{"compound": "Cu", "space_group": "Fm-3m, no. 225", "system": "substitutional-interstitial Ag-O pair (Ag on the Cu site), 108-site supercell, 2.26 Å apart, sharing 4 host neighbours, O beside 5 Cu", "method": "r2SCAN meta-GGA", "change in the relaxation volume on pairing [Å³]": 0.4, "largest displacement of a host atom [Å]": 0.35, "Bader charge of Ag [e]": -0.03, "shortest Ag-Cu distance [Å]": 2.52, "displacement of Ag off the lattice site [Å]": 0.20, "Bader charge of O [e]": -1.12}
{"compound": "Ir", "space_group": "Fm-3m", "system": "N-N pair (interstitial N), 108-site supercell, 2.71 Å apart, sharing 1 host neighbour, each N beside 4 Ir", "method": "r2SCAN meta-GGA", "change in the relaxation volume on pairing [Å³]": 0.2, "largest displacement of a host atom [Å]": 0.35, "Bader charge of N [e]": -0.85, "shortest N-Ir distance [Å]": 1.90}
{"compound": "Al", "space_group": "Fm-3m, no. 225", "system": "substitutional-interstitial Mo-N pair (Mo on the Al site), 108-site supercell, 4.29 Å apart, sharing 1 host neighbour, N beside 4 Al", "method": "r2SCAN meta-GGA", "change in the relaxation volume on pairing [Å³]": 0.4, "largest displacement of a host atom [Å]": 0.16, "Bader charge of Mo [e]": -2.16, "shortest Mo-Al distance [Å]": 2.69, "displacement of Mo off the lattice site [Å]": 0.01, "Bader charge of N [e]": -2.47}